hexagonal BaS (P6_3/mmc), hexagonal wurtzite as starting point | LDA | energy relative to the rock-salt phase: 151.8 meV per atom
hexagonal CdTe (P6_3/mmc) | r2SCAN+D4 (remark: doubtful: it includes the strain energy of another functional's geometry) | energy relative to the rock-salt phase: 4.91 meV per atom
hexagonal NY (P6_3/mmc), hexagonal wurtzite as starting point | PBEsol | energy relative to the rock-salt phase: 124.7 meV per atom
B1 PbSe, starting from the orthorhombic Pnma phase | rev-vdW-DF2 | energy relative to the rock-salt phase: 2.45 meV per atom
h-MgO | PBE+D3(BJ) | energy relative to the rock-salt phase: 101.4 meV per atom
tetragonal INa (I4_1/amd) | r2SCAN+D4 | energy relative to the rock-salt phase: 133.5 meV per atom
orthorhombic GeTe (Ibam) | MACE-MPA-0 (machine-learned potential) (remark: doubtful: it includes the strain energy of another functional's geometry) | energy relative to the rock-salt phase: 105.9 meV per atom
zinc blende BrLi | SevenNet-0+D3(BJ) (machine-learned potential) | energy relative to the rock-salt phase: 25.84 meV per atom
delta′-NNb (P6_3/mmc) | PET-MAD-S 1.6 (machine-learned potential) | energy relative to the rock-salt phase: -21.46 meV per atom
α-ClCs (Pm-3m) | r²SCAN (remark: doubtful: it includes the strain energy of another functional's geometry) | energy relative to the rock-salt phase: -1.63 meV per atom
AgCl (Pm-3m) | PET-MAD-S 1.6 (machine-learned potential) | energy relative to the rock-salt phase: 118.8 meV per atom
hexagonal PbTe (P6_3/mmc) | PBE | energy relative to the rock-salt phase: 36.03 meV per atom
B2 InTe | PBE+D3 | energy relative to the rock-salt phase: 262.4 meV per atom
GeSe (P63/mmc) | PET-OMAD-S (machine-learned potential) (remark: doubtful: it includes the strain energy of another functional's geometry) | energy relative to the rock-salt phase: 64.00 meV per atom
wurtzite MgSe (P63mc) | r²SCAN | energy relative to the rock-salt phase: -14.44 meV per atom
hexagonal ClNa (P6_3/mmc) | r²SCAN (remark: doubtful: it includes the strain energy of another functional's geometry) | energy relative to the rock-salt phase: 66.11 meV per atom